First-principles data

Calculations on SrCuS2O6 in P21/c with r2SCAN meta-GGA (remark: the magnetic order is undecided) yield a total magnetic moment per atom of 0.10 μB per atom.

Calculations on BaIrTe3 (barium iridium telluride) in P63/mmc with r2SCAN meta-GGA yield a heat of formation of -0.76 eV per atom.

Calculations on intermetallic Hf4CoPd11 in C2/m with r2SCAN meta-GGA yield a cell volume per atom of 15.6 A^3/atom.

Calculations on CrZn3P4 (chromium zinc phosphide) in I-42m with r2SCAN+rVV10 yield a max. atomic moment of 0.95 μB, a saturation magnetic polarisation Js of 0.01 T, a modulus of the electron spin polarization P(EF) of 52 % and an energy gain of the FM state over the most stable alternative spin configuration of 18 meV per magnetic atom.

Calculations on Ge2Si3Se5 in P-1 with r2SCAN meta-GGA yield a total magnetic moment per atom of 0.00 μB per atom.

With r2SCAN+U+rVV10, we obtain for Cu2CoSbO5 in P21/c a cell volume per atom of 12.0 A^3/atom.

Calculations on Sb2TeS2O14 in C2/m with r2SCAN+rVV10 yield a calculated energy band gap of 2.25 eV.

Calculations on Nd2Tb4O8(O2) in C2/m with r2SCAN meta-GGA yield a heat of formation of -3.52 eV per atom.

With r2SCAN+rVV10, we obtain for Ta2Se5 (tantalum selenide) in P21/m a max. atomic moment of 0.40 μB, a saturation magnetic polarisation Js of 0.00 T, a modulus of the electron spin polarization P(EF) of 5 % and an energy gain of the FM state over the most stable alternative spin configuration of -25 meV per magnetic atom.

Calculations on LuIrO4 (lutetium iridium oxide) in P21/c with r2SCAN meta-GGA yield a mass per unit volume of 9.80 g cm⁻³, an energy relative to competing phases of 82 meV per atom, a cohesive energy of 5.82 eV per atom and a N(EF) of 0.43 per eV per atom.

With r2SCAN meta-GGA, we obtain for Mg3O2 (magnesium oxide) in P4/nmm a total magnetic moment per atom of 0.00 μB per atom.

With r2SCAN meta-GGA, we obtain for the (111) surface of TiO2 (titanium oxide) in Pn-3m a surface energy of 0.30 J m-2. When TiO2 (rutile, P42/mnm) is measured, the mean surface energy is 2.2 J/m² (calorimetry).

Calculations on PbMg2O4 in R3m (light: lamp, lifetime: 1, gap: HSE06, bands: semilocal) with HSE06, with r2SCAN's spin-orbit correction yield a calculated cell absorber Eg of 1.57 eV.

Calculations on the (112) surface of TiW4Si3 (titanium tungsten silicide) in I4/mcm with r2SCAN meta-GGA yield a surface energy of 2.43 J m-2.

Calculations on Ba3ScInN4 (barium scandium indium nitride) in P21/m with r2SCAN+rVV10 yield a mass per unit volume of 5.18 g cm⁻³, an energy relative to competing phases of 89 meV per atom, a cohesive energy of 4.60 eV per atom and a N(EF) of 0.17 per eV per atom.

With r2SCAN meta-GGA, we obtain for BaCaS2 (barium calcium sulfide) in Fd-3m a cell volume per atom of 27.9 A^3/atom.

Calculations on ScGa5As (scandium gallium arsenide) in P1 with r2SCAN meta-GGA yield a calculated energy band gap of 0.00 eV.

With r2SCAN meta-GGA, we obtain for ScOs2Sb (scandium osmium antimonide) in Fm-3m a heat of formation of -0.21 eV per atom.

With r2SCAN meta-GGA, we obtain for the (211) surface of BaMnO2 (barium manganese oxide) in Imma (remark: may be polar) a surface energy of 0.76 J m-2.

With r2SCAN meta-GGA, we obtain for BaMoS3 (barium molybdenum sulfide) in P-1 a total magnetic moment per atom of 0.00 μB per atom.

Calculations on EuTiCr3As5 (europium titanium chromium arsenide) in R-3m with r2SCAN meta-GGA yield a heat of formation of -0.73 eV per atom.

Calculations on CrSnSe2 (chromium tin selenide) in I4/mmm with r2SCAN meta-GGA yield a heat of formation of -0.43 eV per atom.

With r2SCAN+rVV10, we obtain for NpPd2Sb (neptunium palladium antimonide) in P21/m a mass per unit volume of 11.68 g cm⁻³, an energy relative to competing phases of 52 meV per atom, a cohesive energy of 4.88 eV per atom and a N(EF) of 0.27 per eV per atom.

With GGA-PBEsol, we obtain for PtB (platinum boride) in P63/mmc a heat of formation of 0.03 eV per atom.

Calculations on YRuO4 (yttrium ruthenium oxide) in P2/c with r2SCAN meta-GGA yield a heat of formation of -2.28 eV per atom.

Calculations on intermetallic ZrRh4Ir in P4/mmm with a learned potential, at 300 K with vibrations, on a structure that the potential relaxed and DFT didn't yield a finite-temperature volume V at 300 K (MLIP, vibrations included) of 14.71 A^3/atom.

Calculations on Pt2Au2ZrO5 (platinum gold zirconium oxide) in Pmn21 with r2SCAN meta-GGA yield a heat of formation of -1.30 eV per atom.

Calculations on TiMo4S8 (titanium molybdenum sulfide) in F-43m with r2SCAN meta-GGA yield a cell volume per atom of 18.3 A^3/atom.

Calculations on CdSnAs2 in Pna21 with r2SCAN+rVV10 yield a modulus of rigidity (G) of 25 GPa and an elastic modulus (E) of 65 GPa. In the lab, CdSnAs2 (I-42d) shows a Young's modulus of 75.3 GPa.

With r2SCAN meta-GGA, we obtain for NiTh4N4 (nickel thorium nitride) in I4/mmm a total magnetic moment per atom of 0.00 μB per atom.

Calculations on MgNi5As4 in P-3m1 with r2SCAN+rVV10 yield a mass per unit volume of 6.90 g cm⁻³, an energy relative to competing phases of 152 meV per atom, a cohesive energy of 4.10 eV per atom and a N(EF) of 0.55 per eV per atom.

Calculations on Cd4As2IF in I-42m with r2SCAN+rVV10 yield a modulus of rigidity (G) of 13 GPa and an elastic modulus (E) of 34 GPa.